DFT results

mBEEF run on Au3Ni4 [C2/m], constrained to the Rh3Ni4 lattice finished: N(E) within ~0.2 eV of E_F = 0.864 states/eV per atom, spin polarisation near the Fermi level = -65.06 %, max. atomic spin moment m_s = 0.680 μB
PET-OMat-S (machine-learned potential) run on Sc2Cu2Ga [P4/mbm], -1.2% uniaxial strain along [110] finished: average volume per atom = 17.0 Å3/atom
r²SCAN run on Rh5PtAl6 [Cmmm] finished: average volume per atom = 13.4 Å3/atom
SevenNet-l3i5 (machine-learned potential) run on Ni2AgCuSn4 [P-3m1] finished: average volume per atom = 19.4 Å3/atom
PBEsol run on FeRuPt4Ni4 [P4mm], -0.75% biaxial strain in the (110) plane finished: magnetic moment per atom = 0.61 μB per atom
LDA run on HfVPtS6 [Cm] (remark: doubtful: it includes the strain energy of another functional's geometry) finished: ΔE_f = -1.00 eV/atom
r²SCAN run on ReCo3 [P63/mmc] (remark: doubtful) finished: B_0 = 283 GPa
HSE06+D3 run on C6H4N2O4 [P21/c], pressure: 4.5 GPa finished: computed E_g (direct) = 3.152 eV
PET-OMAD-S (machine-learned potential) run on Ag2SiSSe2 [Cmc21] finished: B_0 = 54 GPa
HSE06 run on Cd2HgZnS4 [Pm], Pm-ordered, unlike-pair fraction 62% finished: computed bandgap = 1.62 eV
DD-PBE0 run on zinc telluride, under +2.25% shear between [110] and [001] finished: computed bandgap = 1.75 eV [experiment: unstrained ZnTe (zinc blende, F-43m): band gap = 2.25 eV]
r²SCAN run on Cs2CuAuCl2Br4 [I4/mmm], ε_[100] = -1%, uniaxial (remark: doubtful) finished: hole conductivity effective mass (directional harmonic mean) = 0.298 m_0